chromium arsenide CrAs2 (space group Cmc2_1), (010) facet, 17.0-Å-thick slab | BLYP+U (remark: doubtful: it includes the strain energy of another functional's geometry) | surface energy 0.2 J/m²
UCoP2 (space group P4/nmm), (100) surface, 5.5 Å film | DFT (PBEsol) | magnetic moment 0.4 μB per atom
Ta2NbMoSe8 (space group Imm2), neutral Se vacancy (site 4 of 4), 24-atom cell | rVV10 | density of states within about 0.4 eV of the Fermi level 0.538 states/eV per atom
CdPbAsSb (space group I2_12_12_1) | PET-MAD-S 1.6 (machine-learned potential) | formation energy 0.0 eV per atom
Ir-Zn-Al compound Ir2ZnAl (space group Fm-3m) | DFT (PBEsol) | formation energy -0.6 eV per atom
(0001) C40 CrSi2 surface (space group P6_222), 12.6-Å-thick slab | SevenNet-l3i5 (machine-learned potential) | surface energy 1.4 J/m²
Mo3S5Te (space group Cm), free-standing 2D crystal, 1L nanosheet | vdW-DF (remark: doubtful) | ionization energy 5.3 eV
Mg-Ti-Sn compound MgTi2Sn (space group P4/mmm) | hybrid DFT (HSE06) | density of states within about 0.4 eV of the Fermi level 0.646 states/eV per atom
Ca-Ni-Ga compound CaNi2Ga (space group C2/m) | DFT (r2SCAN) | lattice constant a 9.047 Å | lattice constant b 5.220 Å | lattice constant c 8.368 Å
Al2TeSe4 (space group I4/m) | r²SCAN+D4 | calculated smallest direct gap 2.167 eV
niobium platinum sulfide NbPtS4 (space group P2/m) | rev-vdW-DF2 | density of states within about 0.4 eV of the Fermi level 0.514 states/eV per atom
Ge2Sn3C3 (space group Pm) | DFT (PBEsol) | density of states within about 0.4 eV of the Fermi level 0.108 states/eV per atom
HfZrO4 (space group Pc), (010) surface, 15.1 Å film | PBE0@PBE | calculated band gap 6.1 eV
Ti6MoFe (space group I4/mmm), Nb substituting for Mo, 1 in 4 | r²SCAN+SOC | density of states within about 0.4 eV of the Fermi level 1.355 states/eV per atom
CaF2-type NiSi2, Hf-for-Ni substitution (Hf(Ni)), on 1 of 8 sublattice sites | r²SCAN+rVV10 | density of states within about 0.4 eV of the Fermi level 0.356 states/eV per atom
Fe-Co-Sn compound Fe2CoSn (space group F-43m), In-for-Sn substitution (In(Sn)), on 1 of 8 sublattice sites | DFT (r2SCAN) | density of states within about 0.4 eV of the Fermi level 0.724 states/eV per atom | spin polarisation near the Fermi level -53.35 % | net spin moment of the cell 51.78 μB | largest spin moment on one atom 2.958 μB
Hf2Zr2TaSe10 (space group P-3m1), neutral Ta-on-Zr antisite, 45-atom cell | HSE06+D3(BJ) | density of states within about 0.4 eV of the Fermi level 0.236 states/eV per atom
Ni2AuIn4 (space group R-3m), (10-11) surface, 7.2 Å film | HSE12s | calculated band gap 0.0 eV
MgTiTa (space group P4/nmm) | DFT (r2SCAN) | lattice constant a 3.285 Å | lattice constant c 10.69 Å
TiSn2S2TeSe3 (space group Cm) | r²SCAN+D3(BJ) | mean distance from Se to its 3 nearest neighbours 2.637 Å | mean distance from Te to its 3 nearest neighbours 2.881 Å
LaIr2Ge2 (space group P4/nmm), neutral Ge vacancy (5-fold site), 30-atom cell | DFT (r2SCAN) | mean outward shift of the defect site's first shell of neighbours -0.015 Å | largest shift of a host atom 0.257 Å
La4B2N5 (space group C2/m), neutral La vacancy (10-fold site), 33-atom cell, from the pure elements | rSCAN (remark: doubtful: it includes the strain energy of another functional's geometry) | formation energy 5.1 eV
hafnium aluminum gallium nitride Hf8AlGa3N4 (space group R-3m) | PET-OMat-S (machine-learned potential) | bulk modulus 148 GPa
magnesium boride MgB2, thin film exposing the (10-11) face, ~11 Å thick, outermost Mg replaced by Sc | DFT-LDA | work function 4.0 eV
Ni-Cu-Al compound Ni2CuAl (space group I-4m2) | SevenNet-l3i5 (machine-learned potential) | shear modulus (Hill average) 53.23 GPa | Young's modulus (Hill average) 145.9 GPa | elastic constant C11 216.4 GPa | elastic constant C12 181.1 GPa | elastic constant C13 164.5 GPa | elastic constant C33 237.4 GPa
IrPt23Ag8 (space group P4/mmm) | hybrid DFT (HSE06) | density of states within about 0.4 eV of the Fermi level 0.605 states/eV per atom
cadmium mercury telluride CdHg2Te3 (space group Pmm2), I-for-Te substitution (I(Te)) (site 2 of 4), on 1 of 12 sublattice sites | DFT (r2SCAN) | lattice constant a 4.677 Å | lattice constant b 14.09 Å | lattice constant c 6.616 Å | mean distance from the doped site to its 4 nearest neighbours 3.215 Å | change in volume per atom 2.543 %
Mg-Rh-Ag compound Mg6RhAg2 (space group P-3m1), (0001) facet, 8.7-Å-thick slab | DFT (PBEsol) | surface energy 1.0 J/m²
GaAl3As3Sb (space group P3m1) | hybrid DFT (HSE06) | calculated widest gap near the Fermi level 0.930 eV | calculated gap between filled and empty levels 0.930 eV
HgZn3SeTe3 (space group Amm2), Al-for-Zn substitution (Al(Zn)) (next to 1 Se and 3 Te), on 1 of 12 sublattice sites | SG4 (remark: doubtful: it includes the strain energy of another functional's geometry) | substitution energy 0.6 eV
Zr6Al2InN3 (space group Cmcm) | SCAN+rVV10 (remark: doubtful: it includes the strain energy of another functional's geometry) | formation energy -1.3 eV per atom
RbCdSbBr3Cl3 (space group P1) | DFT (PBEsol) (remark: doubtful) | hole mass (harmonic mean over directions) 3.653 m_e